First-principles data

SiMe4 adsorbed on bare Si0.5Ge0.5(100), with buckled dimers (p(2×2)) (0.82 intact molecules per nm²) was studied in r2SCAN+rVV10 (remark: one random arrangement of the alloy), where its net Bader charge on the adsorbate equals -0.01 e and its vacuum level shift on adsorption equals -0.26 eV.

the aqueous cleavage of the Si-O bond of Si(OH)2-O in the ring Si(OH)2O(SiH2O)3 (a cluster model of SiO2) by HF (3 added explicit waters, c(etchant) = 1 mol/L, along the associative path) was studied in PBE0-D3(BJ)/SMD//B3LYP-D4 (remark: this method missed its lab check), where its Gibbs energy of the reactant complex relative to the separated reactants (25 °C) equals 18.3 kJ/mol, its Gibbs energy of the first transition state relative to the separated reactants (Si-F forms and 2 H transfers, 25 °C) equals 58.0 kJ/mol, its Gibbs energy of the first intermediate relative to the separated reactants (adduct, 25 °C) equals 40.6 kJ/mol, its Gibbs energy of the second transition state relative to the separated reactants (H transfer, 25 °C) equals 45.3 kJ/mol, its Gibbs energy of the second intermediate relative to the separated reactants (adduct, 25 °C) equals 49.2 kJ/mol and its Gibbs energy of the third transition state relative to the separated reactants (Si-O breaks, 25 °C) equals 50.1 kJ/mol.

Within HSE06 hybrid DFT, polar orthorhombic (Pca21) HfO₂ with La on 6.25% of the cation sites and Ta on 6.25% of the cation sites (at zero stress, single quasirandom Hf₂₈La₂Ta₂O₆₄ supercell without domain walls, tensor axes: 1 long axis, 3 along P (P = 0 in fluorite)) (remark: not checked against measurements) is found to have an elastic constant C11 of 334 GPa, an elastic constant C22 of 402 GPa, an elastic constant C33 of 390 GPa, an elastic constant C23 of 133 GPa, an elastic constant C13 of 98 GPa and an elastic constant C12 of 132 GPa.

Ca and Hf co-doped wurtzite AlN (16.7% and 16.7% of cation sites, respectively) ((0001) film, +1% epitaxial strain, one Al₃₂Ca₈Hf₈N₄₈ SQS supercell) was studied in r2SCAN+rVV10, where its volume per cation site equals 24.44 Å³, its c/a ratio equals 1.527, its mean internal parameter u equals 0.3945 and its mean in-plane stress (positive if tensile) equals 2.8 GPa.

Within r2SCAN+rVV10//rev-vdW-DF2, the elementary step CH₃I* + * → CH₃* + I* on W(110) (remark: the same calculation in rev-vdW-DF2 missed its lab check) is found to have an activation barrier from the adsorbed reactant of 0.26 eV and an energy of the transition state relative to the gas-phase reactant of -1.17 eV.

Within DFT (PBEsol), the Cu_Nb defect in niobium trialuminide (Al₃Nb) (space group I4/mmm) (D0_22 structure) (remark: not checked against measurements) is found to have a formation energy relative to that of Cu's most stable site (extreme Al-rich limit, where a native defect costs no energy) of 0.00 eV, a formation energy relative to that of Cu's most stable site (extreme Nb-rich limit, where a native defect costs no energy) of 2.97 eV and a formation energy relative to that of Cu's most stable site (chemical potentials midway between their two extremes) of 0.93 eV.

Within a collision-limit estimate on ωB97M(2)//PBE0-D3(BJ), the gas-phase reaction InFCl2 → InFCl + Cl (remark: not checked against measurements) is found to have a log10 of an upper bound on the high-pressure rate constant in s⁻¹ (200 °C) of -22.3, a log10 of an upper bound on the high-pressure rate constant in s⁻¹ (300 °C) of -15.4 and a log10 of an upper bound on the high-pressure rate constant in s⁻¹ (400 °C) of -10.6.

An O atom (bonded to 1 In and 3 Zn; 2.96 Å from the defect) at an O vacancy (charge +2; the missing O was bonded to 1 In and 3 Zn; nearest metals Zn at 1.7 Å, In at 2.0 Å, Zn at 2.6 Å, Zn at 3.1 Å and Zn at 3.2 Å) in amorphous indium zinc oxide with an atomic In:Zn ratio of 1:3 was studied in r2SCAN meta-GGA (remark: not checked against measurements; a learned potential made the glass; without the cell's charged background, about 0.2 eV higher per unit of positive charge; with the core hole its sign may differ), where its initial-state O 1s binding-energy shift (relative to its element's mean in the defect-free film) equals 0.16 eV and its initial-state O 1s binding-energy shift (relative to the same atom without the defect) equals 0.31 eV.

CH₃C adsorption on Ni-terminated δ-Ni₂Si(100), axes ordered b < a < c was studied in RPBE//rev-vdW-DF2 (remark: the same calculation in rev-vdW-DF2 missed its lab check), where its formation energy (against CH4(g) and H2(g)) equals 2.81 eV.

a near-interface O vacancy in interface model 3 of SiO₂ on Si(001) (in a-SiO₂ 5.6 Å from interface 1, at a site bound to 2 Si, Fermi energy at the Si valence-band edge, against the isolated O₂ molecule) was studied in HISS (remark: one site in one model; not converged with the cell's size; not checked against measurements), where its formation energy (charge +1) equals 7.73 eV.

Within ωB97M-V//PBE0-D3(BJ), the gas-phase reaction TiMe4 → TiMe3 + Me is found to have a bond dissociation enthalpy at 298 K of 255.4 kJ/mol, a Gibbs energy of reaction at 298 K and 1 bar of 207 kJ/mol, a Gibbs energy of reaction at 500 K and 1 bar of 173 kJ/mol and a Gibbs energy of reaction at 700 K and 1 bar of 139 kJ/mol.

the transition state for formation of Al(SiH₃)(CH₃)₂ and CH₄ from Al(CH₃)₃ and SiH₄ by homogeneous vapor-phase silylation (singlet PES) was studied in ωB97X-D3(BJ), where its Al-C distance (breaking bond) equals 2.12 Å, its Al-C Mayer bond order (breaking bond) equals 0.65, its H-Si distance (breaking bond) equals 1.88 Å, its H-Si Mayer bond order (breaking bond) equals 0.39, its Al-Si distance (forming bond) equals 2.62 Å and its Al-Si Mayer bond order (forming bond) equals 0.43.

A surface Ru atom (bonded to H and 9 Ru; level with the adsorbate-free surface's top heavy atom; one of 2 alike) beside reacted SiH2 (split into SiH (on Ru) and H (on Ru)) on bare Ru(0001) slab (surface coverage 0.99 nm⁻²) was studied in r2SCAN ΔSCF on r2SCAN+rVV10 geometries (remark: its lab check passed, but had no case like this; other products may be lower), where its core-level Ru 3d5/2 binding energy (from the Fermi level, calibrated to one measured line) equals 279.68 eV, its core-level Ru 3d5/2 binding-energy shift (relative to the substrate's own line) equals -0.32 eV, its initial-state part of the Ru 3d5/2 shift (relative to the substrate's own line) equals -0.24 eV and its final-state (screening) part of the Ru 3d5/2 shift (relative to the substrate's own line) equals -0.08 eV.

Within r2SCAN with HSE06 band edges, interstitial Mo in Pb2ZrTiO6 (space group R3m) (remark: a lower state may be missing; a charge may not be stable) is found to have a zero phonon line (hole capture at charge +3) of 1.95 eV, a relaxation energy (hole capture at charge +3) of 1.01 eV and an emission width at 300 K (hole capture at charge +3) of 0.66 eV.

The reaction SnH4(g) → SnH3* + H* (dissociative adsorption) at the two atoms of one dimer (bare Si and bare Si) on otherwise Cl-terminated Si(001)-(2×1) (slab area 2.36 nm² per cell) was studied in r2SCAN+rVV10 (remark: its k-points omit Γ, so the gap may be too wide), where its highest occupied level of the slab (before the step, relative to vacuum) equals -6.06 eV and its lowest unoccupied level of the slab (before the step, relative to vacuum) equals -4.90 eV.

Within HSE06 hybrid DFT, the V_In-V_O associate in IGZO (InGaZnO₄) (space group P2/m) (ordered-cation model, In site coordinated by 6 O at 2.19 Å on average and O site by 3 In and 1 Zn at 2.12 Å on average, total magnetization 1 μB (q = +2) and 2 μB (q = +1), q = +1 in a metastable geometry) (remark: one charge is never the lowest (negative U); from an extrapolated curve; such barriers missed their lab check, and real ones can be far lower) is found to have a classical capture barrier from the configuration-coordinate curves (electron capture at charge +2) of 0.21 eV, a Marcus capture barrier (electron capture at charge +2) of 0.23 eV and a Marcus capture barrier (hole capture at charge +1) of 1.13 eV.

ytterbium-doped zinc blende AlN, 4.17 at.% on the cation sublattice (zero stress, one Al₄₆Yb₂N₄₈ special quasirandom structure (SQS)) was studied in HSE06 on r2SCAN+rVV10 geometries (remark: not checked against measurements; 4f levels left out), where its highest filled level relative to the wurtzite phase's (aligned at the anions) equals -0.08 eV and its lowest empty level relative to the wurtzite phase's (aligned at the anions) equals -1.08 eV.

Pca2₁ HfO₂ with 6.25% Si on the cation sites (Hf₃₀Si₂O₆₄ SQS (one configuration), (111) film strained biaxially by -1%, collective polarization reversal, anions crossing the cation planes, Pbcm-mediated) was studied in HSE06 on r2SCAN+rVV10 geometries, where its theoretical band gap (at the transition state) equals 5.8 eV.

interstitial H near the interface of Si4O5N2 on Si(001) (0.9 Å into the Si from interface 2, bonded to 1 N at charge +1, bonded to 1 Si at charge -1, Fermi level at the VBM of Si, against H2 molecules) was studied in HSE06 hybrid DFT (remark: one site in one model; not checked against measurements), where its formation energy (charge +1) equals 0.08 eV and its formation energy (charge 0) equals 1.42 eV.

Within harmonic transition-state theory on r2SCAN+rVV10//rev-vdW-DF2, the reaction Ti(CH3CH(CH3)O)2(NH3)* → Ti(CH3CH(CH3)O)2* + NH3* on N/Ti-terminated TiN(100) (remark: the same calculation in rev-vdW-DF2 missed its lab check on barriers) is found to have a log10 of the forward rate constant in s⁻¹ (200 °C) of 8.0, a log10 of the forward rate constant in s⁻¹ (300 °C) of 8.8, a log10 of the forward rate constant in s⁻¹ (400 °C) of 9.3 and a log10 of the backward rate constant in s⁻¹ (300 °C, per site at unit coverages) of 8.5.

oxygen vacancy (V_O) in amorphous indium gallium zinc oxide with In:Ga:Zn = 10:1:1 was studied in HSE06 (relaxed in HSE06) (remark: a learned potential made the glass; not checked against measurements; the RPA puts such levels lower in energy; leaves out sites that trap nothing; some of its traps are shallow in r2SCAN, and may ionise in a larger cell), where its standard deviation over sites of the transition level (+2/0) equals 0.42 eV, its standard deviation over sites of the transition level (+2/0, after any downhill hop at each charge) equals 0.31 eV and its standard deviation over sites of the transition level (+2/0, with both charges kept at one site) equals 0.34 eV.

Within HSE06+rVV10 on r2SCAN+rVV10 geometries, Na adatom on a free-standing 1T-HfS₂ monolayer with a nearest-neighbour S divacancy across the layer, one vacancy in the top and one in the bottom face (remark: the same calculation in r2SCAN+rVV10 missed its lab check) is found to have a binding energy (at its deepest site, against the free atom, positive if bound) of 2.02 eV, an energy relative to the free atom (at the transition state for passing through) of 0.44 eV, an energy relative to an adatom on the pristine sheet (at its deepest site) of 0.23 eV and an energy relative to an adatom on the pristine sheet (at the transition state for passing through) of 2.70 eV.

CF₂ on clean monoclinic ZrO₂(1̄11) (0.75 intact molecules per nm²) was studied in HSE06-D3//r2SCAN+rVV10 (remark: not checked against measurements; partly dissociated, with a bond stretched by over 18%; at best metastable, as a reacted form is lower in r2SCAN+rVV10; a bond of the surface opens), where its adsorption energy (negative if bound) equals -2.14 eV.

The Ti_Hf defect in m-hafnia (charge -2, spin 1, about C1 symmetry, nucleus: O with 3 Hf at 2.10 to 2.18 Å and 1 Ti at 2.25 Å, 2.25 Å from the atom with the most spin) was studied in PBEsol on HSE06 geometries (remark: the sign means little, as η is near 1), where its quadrupole coupling eQVzz/h of ¹⁷O equals -0.53 MHz.